First-principles data

When platinum substituting for silicon in 3C-carborundum (charge state +2, free-carrier scattering neglected, defect concentration 1 × 10²⁰ cm⁻³) is calculated with PBEsol (partly with r2SCAN force constants) + T-matrix and Boltzmann transport (remark: the same calculation in r2SCAN missed its lab check on dopants that give free carriers; the defect's scattering is probably a little low; from a small supercell, whose images affect the defect strongly), the average inverse relaxation time for phonon-defect scattering at 2 THz is 6.9 ns⁻¹, the average inverse relaxation time for phonon-defect scattering at 3 THz is 560 ns⁻¹, the average inverse relaxation time for phonon-defect scattering at 4 THz is 170 ns⁻¹, the average inverse relaxation time for phonon-defect scattering at 6 THz is 54 ns⁻¹, the average inverse relaxation time for phonon-defect scattering at 8 THz is 85 ns⁻¹ and the average inverse relaxation time for phonon-defect scattering at 12 THz is 100 ns⁻¹.